zincblende boron monophosphide (F-43m, #216), substitutional H on the P site, net charge +2, off-centre H in the optimised geometry by r²SCAN -> displacement of H from the lattice site 0.73 Å